Formula, Space group, Case, Functional, Remark, WF [eV], experiment
Ba2Ca2Ni3C5, C2/m, "(20-1) slab, NiC termination above Ba", r2SCAN meta-GGA, -, 3.28, -
GeV4Se8, I-4m2, "(101) surface, ending in half a plane of V over Ge", r2SCAN meta-GGA, -, 4.33, -
Co8RuS8, Fm-3m, "(110) slab, half a layer of Co4S4 termination above Co4RuS4 and Co4S4", r2SCAN meta-GGA, -, 4.29, -
Ba(BF4)3, P63/m, "(10-10) slab, F (out of 3 F) termination above F", r2SCAN meta-GGA, "The work function lies outside the usual range, so it may be wrong", 9.40, -
diamond-cubic Ge, -, "(110) slab, Ge termination above Ge", r2SCAN meta-GGA, -, 4.81, "Ge (diamond, Fd-3m): work function 5 eV"
Ti2ZnC MAX phase, -, "(10-11) slab, Zn termination above Ti and C", r2SCAN meta-GGA, -, 3.49, -
Ti4SnS8, R-3m, "(10-11) slab, 2 S termination above 2 Ti", r2SCAN meta-GGA, -, 5.67, -
Ca3LaIr, C2/m, "(110) slab, 2 Ca termination above Ir", r2SCAN meta-GGA, -, 2.53, -
Li(O2)4, P2/m, "(010) slab, 2 O termination above LiO2", r2SCAN+rVV10, -, 5.62, -
ScRhO3, P21/c, "(010) surface, ending in half a plane of O over O and 2 Rh", r2SCAN meta-GGA, -, 5.03, -
Ti3GeN, Cmcm, "(130) slab, Ge termination above 3 Ti", r2SCAN meta-GGA, -, 4.03, -
VSn2, Fddd, "(001) slab, half a layer of Sn termination above Sn and V", r2SCAN meta-GGA, -, 4.55, -
ZnP2N4, R-3, "(02-21) surface, ending in P over N, P and ZnN3", r2SCAN meta-GGA, -, 6.38, -
Sr3Hg2, P4/mbm, "(110) slab, Hg termination above 2 Sr", r2SCAN meta-GGA, -, 2.84, -
BaSr15, P4/mmm, "(100) surface, ending in BaSr7 over 8 Sr", r2SCAN meta-GGA, -, 2.54, -
La4Pd3Ga, Pmm2, "(011) slab, La termination above Pd and Ga", r2SCAN meta-GGA, -, 3.25, -
Zn5Al3, Cmmm, "(110) surface, ending in ZnAl over ZnAl and ZnAl", r2SCAN meta-GGA, -, 4.15, -
Mn2FeSi, F-43m, "(111) slab, Mn termination above Si", r2SCAN meta-GGA, -, 2.90, -
rocksalt YTe, Fm-3m, "(110) slab, half a layer of YTe termination above YTe", r2SCAN+rVV10, -, 2.85, -
ordered Hf0.2Zr0.8Zn, P4/mmm, "(001) slab, Zn termination above Zr, Zn and Hf", r2SCAN meta-GGA, -, 4.20, -
Al2Ti7O15, C2/m, "(001) surface, ending in 2 O over Ti", r2SCAN meta-GGA, -, 3.18, -
SrLaRh4, F-43m, "(100) surface, ending in Sr over 2 Rh", r2SCAN meta-GGA, -, 2.44, -
DyCuAs2, P4/nmm, "(001) slab, half a layer of As termination above Dy", r2SCAN meta-GGA, -, 5.12, -
Mn2CoAl2B2, Cmmm, "(010) slab, Al termination above Co", r2SCAN meta-GGA, -, 3.45, -
LaNi2Sn2, P4/nmm, "(100) surface, ending in LaNi2Sn2 over LaNi2Sn2", r2SCAN meta-GGA, -, 4.03, -
Zr5C3N2, R-3m, "(10-11) slab, C termination above Zr, N, Zr and Zr", r2SCAN meta-GGA, -, 4.28, -
Ba12V4O19, C2/m, "(110) slab, O termination above 2 O", r2SCAN meta-GGA, -, 2.06, -
YRu4P12, Im-3, "(100) slab, 4 P termination above 4 Ru", r2SCAN meta-GGA, -, 4.89, -
ScPd, Pm-3m, "(111) surface, ending in Sc over Pd", r2SCAN meta-GGA, -, 2.72, -
LaMnNiGe2, I-4m2, "(103) slab, Ni termination above Ge", r2SCAN meta-GGA, -, 4.04, -
NiAs-type FeSb, -, "(11-22) slab, half a layer of Fe termination above Sb, Fe and Sb", r2SCAN meta-GGA, -, 4.54, -
Y11In6Ge4, I4/mmm, "(101) slab, 2 Y termination above 2 In", r2SCAN meta-GGA, -, 3.31, -